Calculated properties

Task: estimate the r2SCAN+rVV10 result for the band of the bend of OH bonded to two Ga (one mode per cell) at the reacting site after the step O-GaMe2* + H2O → O-GaMe(OH)* + CH4 (earlier: GaMe3 binds at O-H and loses Me as CH4) on amorphous InGaZnO4 with 6.9 OH/nm² (1.2 nm² per periodic cell) (remark: not checked against measurements; one small patch, and a learned potential made the glass; the product may have lower forms).
Answer: out-of-plane IR intensity per cell 33 km/mol

Q: What does r2SCAN+rVV10 give for the band of the C-H stretch of CH3 bonded to C (the higher in wavenumber of 2 such; one mode per cell) at the reacting site after the step ZnEt2 → ZnEt* + Et* on clean Mo(110) surface (1.1 nm² per periodic cell) (remark: not checked against measurements; the product may have lower forms)?
A: The out-of-plane IR intensity per cell is 3.9 km/mol.

Q: What does DFT (PBEsol) give for the band of the umbrella of CH3 bonded to Al (one mode per cell) at the reacting site after the step AlMe2(OiPr) → AlMe(OiPr)* + Me* on clean Ru(0001) surface (1.0 nm² per periodic cell) (remark: not checked against measurements; the product may have lower forms)?
A: The out-of-plane IR intensity per cell is 6.0 km/mol.

Q: What does r2SCAN+rVV10 give for the band of the scissor of AsH2 bonded to Si (one mode per cell) at the reacting site after the step AsH3(g) → AsH2* + H* (at an adatom and the nearest rest atom (bare Si and bare Si)) on clean Si(111)(2×2) with adatoms (1.5 nm² per periodic cell) (remark: not checked against measurements; the product may have lower forms)?
A: The out-of-plane IR intensity per cell is 2.1 km/mol.

Task: estimate the r2SCAN+rVV10 result for the band of the up-and-down vibration of H bonded to three Ir (mixed with the in-plane vibration of H bonded to three Ir; one mode per cell) at the reacting site before the step SiH3* → SiH2* + H* (earlier: SiH4 dissociates at its bond to H) on clean Ir(111) surface (1.0 nm² per periodic cell) (remark: not checked against measurements; one H had left the Si atom beforehand, which the equation doesn't show).
Answer: out-of-plane IR intensity per cell 0.4 km/mol

Q: What does DFT (PBEsol) give for the band of the antisymmetric deformation of CH3 bonded to Si (4 modes per cell) at the reacting site after the step O-H* + SiMe3(NEt2) → O-SiMe2(NEt2)* + CH4 on α-cristobalite SiO2(101) slab bearing 4.9 single silanols (≡Si-OH) per square nanometer of surface (1.6 nm² per periodic cell) (remark: not checked against measurements; the product may have lower forms; rough, from few k-points)?
A: The sum of the two in-plane components of the infrared intensity per cell is 7.7 km/mol.

Q: What does DFT (PBEsol) give for the band of the bend of OH bonded to two Hf (the 4th highest in wavenumber of 4 such; one mode per cell) at the reacting site before the step O-H* + O-MoO2Cl* → (O)2MoO2* + HCl (earlier: MoO2Cl2 binds at O-H and loses Cl as HCl) on hydroxylated m-HfO2(-111) with 2.3 terminal and 2.3 bridging OH groups per nm² (1.3 nm² per periodic cell) (remark: not checked against measurements; other bonds also changed, which the equation doesn't show; less sure, as it couples to atoms that were held)?
A: The out-of-plane IR intensity per cell is 13 km/mol.

Q: What does DFT (PBEsol) give for the band of the rock of CH3 bonded to Si (mixed with the antisymmetric Si-C stretch of CH3 bonded to Si; the 2nd highest in wavenumber of 3 such; 2 modes per cell) at the reacting site after the step Ge-H* + SiMe3(NMe2) → Ge-SiMe3* + HNMe2 on H-terminated Ge(100)-(2×1) (one H per dimer atom) (1.3 nm² per periodic cell) (remark: not checked against measurements; the product may have lower forms)?
A: The out-of-plane IR intensity per cell is 0.7 km/mol.